DFT results

LDA predicts that a bilayer of boron phosphide on WSSe (Se-W-S from the bottom) sliding from AbA Ba to AbA Cb stacking (sites lettered from the bottom, anions in capitals, strained to a common lattice) (remark: not checked against measurements) has a peak interlayer shear stress (out of AbA Cb stacking) of 642 MPa. r2SCAN+rVV10 gives a bilayer of GaSe-type GaInSe2 (Se-In-Ga-Se from the bottom) on SnSe2 sliding from AbC AccA to AbC BaaB stacking (sites lettered from the bottom, anions in capitals, strained to a common lattice) (remark: not checked against measurements; the shear stress is rough) a peak τ along the sliding path out of AbC AccA stacking of 306 MPa. rev-vdW-DF2 predicts that a bilayer of α-In2Se3-type Ga2S3 (fourfold side down) sliding from AbBcA BcCaB to AbBcA CaAbC stacking (sites lettered from the bottom, anions in capitals) (remark: not checked against measurements) has a peak interlayer shear stress (out of AbBcA BcCaB stacking) of 356 MPa. rev-vdW-DF2 gives a parallel-aligned MoS2 bilayer undergoing in-plane interlayer translation from AbA BcB to AbA CaC registry (at +2% biaxial strain, sites lettered from the bottom, anions in capitals) (remark: not checked against measurements) an ideal interlayer shear strength of 530 MPa. r2SCAN+rVV10 gives a bilayer of GaSe-type GaInS2 (S-Ga-In-S from the bottom) on ZrS2 sliding from AbC AccA to AbC BaaB stacking (sites lettered from the bottom, anions in capitals, strained to a common lattice) (remark: not checked against measurements; the shear stress is rough) a peak τ along the sliding path out of AbC AccA stacking of 344 MPa. r2SCAN+rVV10 gives a bilayer of GaSe-type GaInS2 (S-In-Ga-S from the bottom) on SnSe2 sliding from AbC AbbA to AbC BccB stacking (sites lettered from the bottom, anions in capitals, strained to a common lattice) (remark: not checked against measurements; the shear stress is rough) a peak interlayer shear stress (out of AbC AbbA stacking) of 280 MPa. rev-vdW-DF2 gives parallel-stacked bilayer BN sliding from the Ab Bc to the Ab Ca configuration (at +4% biaxial strain, sites lettered from the bottom, anions in capitals) (remark: not checked against measurements) an ideal interlayer shear strength of 280 MPa.